formula  case  functional  remark  ¹⁷O quadrupole coupling constant (C_Q) [MHz]  asymmetry η$_{Q}$ of the quadrupole coupling tensor
amorphous InGaZnO$_{4}$  O atom (neighbours Ga at 1.95 Å (which has 3 O), Ga at 1.96 Å (5 O), In at 2.06 Å (4 O); 2.37 Å from the defect) at an O vacancy (charge 0; the missing O was bonded to 2 In, 1 Ga and 1 Zn; nearest metals Ga at 1.4 Å, In at 2.0 Å, Zn at 2.5 Å, In at 2.7 Å and Zn at 3.2 Å)  HSE06 on r²SCAN geometries  such values missed their lab check; a learned potential made the glass  5.27  0.34